Computed values

1. loss of one H atom from adsorbed N2H4 to the Ru(0001) surface, leaving NH2NH* and H*, at a NH precoverage of 5.9 per nm², 1.02 nm² cell: harmonic transition-state theory on RPBE//rev-vdW-DF2 log10(k1/s⁻¹), forward step, T = 200 °C 7.0, log10(k1/s⁻¹), forward step, T = 300 °C 8.1, log10(k1/s⁻¹), forward step, T = 400 °C 8.8, log10(k_rev/s⁻¹) at 300 °C, per site at unit coverages 4.0
2. the reaction Rh(cyclo[C(CHCH3)CHCHCHCH])(cod)* → Rh(cod)* + cyclo[C(CHCH3)CHCHCHCH]* on Rh(111), cod: 1,5-cyclooctadiene: harmonic transition-state theory on rev-vdW-DF2 (remark: this method missed its lab check on barriers) log10(k1/s⁻¹), forward step, T = 200 °C 12.8, log10(k1/s⁻¹), forward step, T = 300 °C 12.9, log10(k1/s⁻¹), forward step, T = 400 °C 12.9, log10(k_rev/s⁻¹) at 300 °C, per site at unit coverages 6.1
3. the reaction MoOI3* → MoOI2* + I* on Mo(110): harmonic transition-state theory on r2SCAN+rVV10//rev-vdW-DF2 (remark: the same calculation in rev-vdW-DF2 missed its lab check on barriers; the barrier may be too low, as DFT didn't follow the whole path) log10(k1/s⁻¹), forward step, T = 200 °C 9.5, log10(k1/s⁻¹), forward step, T = 300 °C 10.0, log10(k1/s⁻¹), forward step, T = 400 °C 10.4, log10(k_rev/s⁻¹) at 300 °C, per site at unit coverages 8.1
4. reaction Ir(Me-amd)* + H* → Ir* + HMe-amd* on Ir(111), HMe-amd: N,N'-dimethylacetamidine, Me-amd: N,N'-dimethylacetamidinate: harmonic transition-state theory on RPBE//rev-vdW-DF2 (remark: the saddle is only one stage's, and another may be higher; DFT didn't follow the whole path) base-10 logarithm of the per-site forward rate constant in s⁻¹ at 200 °C and unit coverages -10.1, base-10 logarithm of the per-site forward rate constant in s⁻¹ at 300 °C and unit coverages -6.4, base-10 logarithm of the per-site forward rate constant in s⁻¹ at 400 °C and unit coverages -3.8, log10(k_rev/s⁻¹) at 300 °C, per site at unit coverages 8.8
5. reaction MoI4* + H* → MoI3* + HI* on Si-terminated tetragonal MoSi2(112): harmonic transition-state theory on optB88-vdW//rev-vdW-DF2 (remark: the same calculation in rev-vdW-DF2 missed its lab check on barriers; close to its periodic image, so may depend on the cell's size; further bonds break past the saddle) base-10 logarithm of the per-site forward rate constant in s⁻¹ at 200 °C and unit coverages -4.5, base-10 logarithm of the per-site forward rate constant in s⁻¹ at 300 °C and unit coverages -1.4, base-10 logarithm of the per-site forward rate constant in s⁻¹ at 400 °C and unit coverages 0.7, log10(k_rev/s⁻¹) at 300 °C, per site at unit coverages -2.2
6. loss of one H atom from adsorbed CH3 to the surface, forming CH2* and H*, on Si-terminated CoSi2(111): harmonic transition-state theory on RPBE//rev-vdW-DF2 log10(k1/s⁻¹), forward step, T = 200 °C 4.7, log10(k1/s⁻¹), forward step, T = 300 °C 6.1, log10(k1/s⁻¹), forward step, T = 400 °C 7.0, log10(k_rev/s⁻¹) at 300 °C, per site at unit coverages 9.4